Calculated properties

Crystal & Space group & System & Functional & Remark & Result \\
\hline
orthorhombic ordered PbS0.25Se0.75 & Imm2, orthorhombic & - & optB88-vdW & - & calculated widest gap near the Fermi level 0.251 eV; calculated gap between filled and empty levels 0.251 eV \\
YLuO4 & - & (010)-oriented slab, approximately 7 Å thick, indexed in the ordered unit cell, with Sc on the outermost Lu sites & r²SCAN & - & calculated smallest direct gap 3.328 eV \\
tetragonal EuC2 (europium dicarbide) & I4/mmm, tetragonal & (100) face, 5.7 Å thin film & HISS & - & density of states within about 0.2 eV of the Fermi level 0.264 states/eV per atom; spin polarisation near the Fermi level 49.58 %; largest spin moment on one atom 6.862 μB \\
hexagonal AlTa3B8 & P6/mmm, hexagonal & Nb replacing Ta (Nb(Ta)) (site 1 of 2), 1 of 12 replaced & HSE12s & - & density of states within about 0.4 eV of the Fermi level 0.221 states/eV per atom \\
BaFeP & P4/nmm & (100) surface, 5.7 Å film & r2SCAN+SOC & - & density of states within about 0.2 eV of the Fermi level 0.536 states/eV per atom; largest spin moment on one atom 2.739 μB; largest orbital moment on one atom, in size 0.045 μB \\
cubic Ag4PdSr & F-43m, cubic & Y replacing Sr (Y(Sr)), 1 of 4 replaced & rVV10 & doubtful: it includes the strain energy of another functional's geometry & substitution energy -0.5 eV \\
ZrSn3S7Se & Pm & - & rVV10 & - & bulk modulus 35 GPa \\
orthorhombic Na2CsH3(010) surface & Immm, orthorhombic & 9.5 Å thin film & LDA & - & ionization energy 4.0 eV \\